hydroxylated monoclinic HfO2(-111) with terminal and bridging OH densities of 2.3 and 2.3 nm⁻² respectively, band of the Hf-O stretch of OH bonded to Hf (mixed with the torsion of OH bonded to Hf; one mode per cell) at the reacting site before the step OH* + aniline → NHPh* + H2O, slab model with a cell area of 1.3 nm²
functional: PBEsol
remark: not checked against measurements
per-cell infrared absorption intensity for light polarized normal to the surface: 29 km/mol

gas-phase oxidative-addition pathway from Co(CH2CHCH2)(CO)2 + H2O to CoH(CH2CHCH2)(OH)(CO)2
functional: transition-state theory with Eckart tunneling on r2SCAN-D4//ωB97X-D3(BJ)
remark: the same calculation in ωB97M-V missed its lab check on rates; may be far slower at low pressure
log₁₀ of the second-order rate constant (cm³ molecule⁻¹ s⁻¹) in the infinite-pressure limit at 100 °C: -31.2
log₁₀ of the second-order rate constant (cm³ molecule⁻¹ s⁻¹) in the infinite-pressure limit at 200 °C: -27.5
log₁₀ of the second-order rate constant (cm³ molecule⁻¹ s⁻¹) in the infinite-pressure limit at 300 °C: -25.0
log₁₀ of the second-order rate constant (cm³ molecule⁻¹ s⁻¹) in the infinite-pressure limit at 400 °C: -23.2

HfZrO4 in Pc, monoclinic, point defect Cu_Hf, polar orthorhombic phase, Hf and Zr in alternate (001) planes, charge -2, spin 1/2, about C1 symmetry, nucleus: Zr with 7 O at 2.02 to 2.37 Å, 3.62 Å from the atom with the most spin
functional: HSE06
atomic spin population (Voronoi partitioning): 0.002 electrons
d-projected spin magnetization within the atom's PAW sphere: 0.001 electrons

solution-phase equilibrium [Cu(C3H3O4)(H2O)4]⁺ ⇄ [Cu(C3H2O4)(H2O)3] + H⁺ + H2O (solvent: water), ligand, in any protonation state: malonate
functional: PBE0-D3(BJ)/SMD//B3LYP-D4 with no outer waters and a literature proton hydration energy
remark: the same calculation in ωB97M-V/SMD missed its lab check; the method's mean absolute error on like measurements is 4.1 log units
acid dissociation constant (pKa) at 25 °C: -1.2

dissociation step *CHOH → *CH + *OH on the (10-15) facet of Ru
functional: harmonic transition-state theory on RPBE//rev-vdW-DF2
log10 of the forward rate constant in s⁻¹ at 200 °C: 3.8
log10 of the forward rate constant in s⁻¹ at 300 °C: 5.3
log10 of the forward rate constant in s⁻¹ at 400 °C: 6.3
log10 kb (s⁻¹ per site, unit coverages) at 300 °C: -6.3

ε-TiH2, r2SCAN-optimized geometry
functional: r2SCAN + Boltzmann transport with a constant mean free path
remark: this method missed its lab check; the bands' parts of the mean Hall coefficient nearly cancel, so unequal scattering could change even its sign
ordinary low-field Hall coefficient RH for B ∥ a at 295 K (negative for electrons): -1.00 ×10⁻¹⁰ m³/C
ordinary Hall resistivity per unit field ρH/B at 295 K for weak B along c (negative for electron-like conduction): -6.18 ×10⁻¹⁰ m³/C
ordinary Hall coefficient R0 in the weak-field limit at 295 K, averaged over directions (negative for electron-like carriers): -2.73 ×10⁻¹⁰ m³/C

gaseous TiCl(OMe)⁻, doublet, anion of: chloro(methoxo)titanium
functional: r2SCAN-D4//ωB97X-D3(BJ)
electronic spin-state splitting E_quartet − E_doublet: 0.14 eV

γ-InSe in R3m, interstitial Ru, in the growth that favours it most, with chemical potentials relative to the elements of 0 eV for Ru
functional: r2SCAN+rVV10 with HSE06 band edges
remark: a lower state may be missing; not checked against measurements
formation energy E_f of the defect with charge +2 for a Fermi level at the top of the valence band: 2.25 eV
formation energy E_f of the defect with charge +1 for a Fermi level at the top of the valence band: 1.79 eV
formation energy E_f of the defect with charge 0 for a Fermi level at the top of the valence band: 1.93 eV
formation energy E_f of the defect with charge -1 for a Fermi level at the top of the valence band: 3.08 eV
formation energy ΔEf with the Fermi level at the center of the bandgap: 1.93 eV

hydrolytic cleavage of the zirconium–oxygen bond of the ZrO2 model compound Zr(OH)3-OZr(OH)3 by H2O in an aqueous medium, 3 extra explicit H2O, pure water, hydrolysis reaction
functional: ωB97M-V/SMD//B3LYP-D4
remark: this method missed its lab check; the change with temperature is unreliable; the metal has fewer neighbors than in many solids, so may react far more easily than its film; the metal may hold too few waters; ωB97M-V's barriers on metals are below measured ones; forms with a further bridge, which can be much lower, were left out
Δ‡G at 80 °C (greatest increase from the reactants or any preceding local minimum): 55.8 kJ/mol
log10 k (Eyring, per bond, k in s⁻¹, 80 °C, pure water): 4.6
Δ‡G at 160 °C (greatest increase from the reactants or any preceding local minimum): 58.1 kJ/mol
log10 k (Eyring, per bond, k in s⁻¹, 160 °C, pure water): 6.0

Si(100)-2×1 with the dangling bond of every dimer atom saturated by one Cl, etch step (*O)(*Si)(*SiCl)SiCl + Cl2(g) → (*O)(*Si)SiCl2 + *SiCl2 (Cl2 breaking the Si-Si dimer bond; O inserted in one of its back bonds), lateral cell size: 1.18 nm²
functional: transition-state theory on HSE06-D3(BJ)//r2SCAN+rVV10
remark: r2SCAN+rVV10 missed its lab check on barriers; a lower path may exist
log10(r/s⁻¹) for barrier crossing per vacant site from the gas at 1 Torr and 25 °C: -7.7
log10(r/s⁻¹) for barrier crossing per vacant site from the gas at 1 Torr and 250 °C: -3.4
log10(r/s⁻¹) for barrier crossing per vacant site from the gas at 1 Torr and 600 °C: -0.9
log10 k (k in s⁻¹, reaction from the adsorbed state, 25 °C): -1.0
log10 k (k in s⁻¹, reaction from the adsorbed state, 250 °C): 4.5

(N2)_i in amorphous In–Ga–Zn–O (In:Ga:Zn = 3:1:1), site beside a cavity, molecular N2 when q = 0, metal-bonded through only one N, N–Zn bond length 2.47 Å, n-type limit with EF at the CBM, vs. N2 gas
functional: DD-PBE0
remark: a learned potential made the glass; not checked against measurements; without dispersion; one site in one model
energy of formation for charge state 0: 1.52 eV

bare W(110) slab, reaction Hf(MeCp)2Me(OMe) → C14H19HfO* + H* (by C-H scission; Hf(MeCp)2Me(OMe) = methoxo(methyl)bis(methylcyclopentadienyl)hafnium) at a full inhibitor layer of trimethoxy(propyl)silane (bound by Si(nPr)(OMe)3 → SiC5H13O2* + CH2O* + ½ H2; 2.0 per nm²), 1.48 nm² supercell, gas pressure 10 Pa
functional: transition-state theory on r2SCAN+rVV10
remark: not checked against measurements; a product has no bond to the surface, and might desorb; assumes that the H is carried off; the reference layer relaxed to a lower form; with estimated vibrations
log10 of the net turnover frequency in s⁻¹ at 150 °C, neglecting competing reactions: -12.4
log10 of the net turnover frequency in s⁻¹ at 250 °C, neglecting competing reactions: -10.8
log10 of the net turnover frequency in s⁻¹ at 350 °C, neglecting competing reactions: -9.8

zinc-blende SiGe in F-43m, S on Si's site, an ordered alloy, charge 0
functional: r²SCAN
remark: such values missed their lab check; one k-point can split like atoms by about 0.3 eV; the frozen core may make Si's shifts 10 to 20% too large
initial-state Si 2p core-level binding energy shift relative to the pristine crystal, averaged over 8 atoms at 3.9 Å from the defect center (lower value of 2 inequivalent site types at that distance): 0.05 eV
average initial-state Si 2p core-level shift (CLS, binding-energy scale) from pristine bulk for 3 atoms in the shell 3.9 Å from the defect center, higher in value of the shell's 2 environments: 0.10 eV

Si3N4 layer on the (001) surface of silicon, N atom (bonded to 2 Si at 1.64 to 1.68 Å with an angle of 130°; 0.2 Å into the amorphous Si3N4 from the interface) in a stack
functional: PBEsol ΔSCF on HSE06 geometries
remark: atoms' shifts narrowly missed their lab check; one small model of the interface
ΔBE(N 1s) vs. the amorphous Si3N4 interior mean: -2.07 eV
N 1s binding-energy shift in the initial-state approximation, referenced to the mean line inside the amorphous Si3N4 layer: -1.28 eV
final-state screening component of the N 1s XPS shift from the mean line in the bulk-like region of the amorphous Si3N4: -0.79 eV

amorphous indium gallium zinc oxide with an atomic ratio of In:Ga:Zn = 1:1:4, Zn atom (bonded to 4 O; 3.86 Å from the defect) at an O vacancy (charge 0; the missing O was bonded to 4 Zn; nearest metals Zn at 1.7 Å, Zn at 1.8 Å, Zn at 2.0 Å, Zn at 2.1 Å and Zn at 2.8 Å)
functional: r²SCAN
remark: such values missed their lab check; a learned potential made the glass
⁶⁷Zn quadrupole coupling C_Q (eQV_zz/h): 21.5 MHz
quadrupolar asymmetry: 0.85

wurtzite CdS in P63mc, interstitial Si
functional: G0W0 from r2SCAN + r2SCAN+rVV10 relaxation energies
remark: a lower state may be missing; the guest may have taken a host atom's site; an unsure finite-size correction; not converged with the cell's size; not checked against measurements
(4+/2+) transition level above the valence band: 0.94 eV

the aqueous equilibrium [Zr(OH)4(H2O)2] + C6H8O7 ⇌ [Zr(C6H5O7)(OH)(H2O)4] + H2O, ligand, in any protonation state: citrate
functional: PBE0-D3(BJ)/SMD//B3LYP-D4 with 12 explicit outer waters
remark: not checked against measurements, and ωB97M-V/SMD's mean absolute error on binding constants is 1.8 log units
decimal logarithm of the equilibrium constant K at 25 °C: 9.1

amorphous indium gallium zinc oxide with an atomic ratio of In:Ga:Zn = 4:2:3, O atom (bonded to 4 In at 2.18 to 2.21 Å), defect-free, melt-quenched sample 4
functional: LAK on r2SCAN geometries
remark: such values missed their lab check; a learned potential made the glass
¹⁷O C_Q: -1.44 MHz

amorphous SiO2 film surface with an areal OH density of 4.1/nm², reaction RuCpEt(CO)2 → Ru(C5H5)Et(CO)* + CO (RuCpEt(CO)2 = dicarbonyl(cyclopentadienyl)(ethyl)ruthenium), 1.45 nm² periodic slab model
functional: ωB97M-V//r2SCAN+rVV10
remark: not checked against measurements; one patch of a glass that a learned potential made; the slab has a lower form
reaction energy before product desorption, relative to the separated reactants: 0.66 eV
net reaction energy with reactants and products at infinite separation: 0.95 eV
overall reaction energy, separated reactants to separated products (annealed surface): 0.78 eV
desorption energy of the gaseous by-product: 0.29 eV

CaGe in Cmcm, orthorhombic, r2SCAN cell and atomic positions, with b > a > c
functional: r2SCAN with spin–orbit coupling + Boltzmann transport with a constant mean free path
remark: not checked against measurements
orbital contribution to the transverse MR ratio (3-axis avg., B·λ = 100 T·nm): 0.98 %
orbital contribution to the transverse MR ratio (3-axis avg., B·λ = 1000 T·nm): 34 %
ordinary (orbital) longitudinal magnetoresistance averaged over three axes at a field–mean-free-path product of 100 T nm: 0.21 %
ordinary (orbital) longitudinal magnetoresistance averaged over three axes at a field–mean-free-path product of 1000 T nm: 5.8 %

adsorbate-free GaN(11-20), reaction In (adatom) + Ga (top layer) → In (top layer) + Ga (adatom) (an adatom's exchange into the top layer), 1.14 nm² simulation cell
functional: r2SCAN+rVV10
ZPE(final state) − ZPE(initial state): -0.01 eV

hexagonal La2O3 in P-3m1, trigonal, point defect Ce_La
functional: HSE06
remark: a charge may not be stable; a further charge may be stable; not checked against measurements
lowest value of q among the stable charge states: -1 e

Rh in Fm-3m, cubic, pair of oxygen interstitials, 108-site cell, d(O–O) = 2.65 Å, 1 host neighbor in common, CN(O–Rh) = 4 for each
functional: RPBE on rescaled r2SCAN geometries
remark: not checked against measurements; the interaction reaches far, so further shells and periodic images may matter
binding energy Eb (positive values indicate an attractive interaction): 0.067 eV

ZnInGaO4 in R3m, rhombohedral, point defect As_Ga, ordered structure, charge state +2, phonon-carrier scattering neglected, defect concentration 1×10²⁰ cm⁻³, directionally averaged
functional: PBEsol (partly with r2SCAN force constants) + T-matrix and Boltzmann transport
remark: the same calculation in r2SCAN missed its lab check on dopants that give free carriers; the defect's scattering is probably a little low; the real, disordered material conducts heat much less well
lattice contribution to thermal conductivity at room temperature including boundary scattering with Lb = 20 nm: 4.91 W m⁻¹ K⁻¹
lattice contribution to thermal conductivity at room temperature including boundary scattering with Lb = 100 nm: 8.65 W m⁻¹ K⁻¹
lattice contribution to thermal conductivity at room temperature including boundary scattering with Lb = 1000 nm: 14.8 W m⁻¹ K⁻¹